Computed values

PW6B95-D3(BJ)//ωB97X-D3(BJ) gives the gas-phase ligand exchange MoO2Br2 + AlCl3 → MoO2BrCl + AlBrCl2 (remark: not checked against measurements) a ΔH_rxn at 298 K of 6.8 kJ mol⁻¹.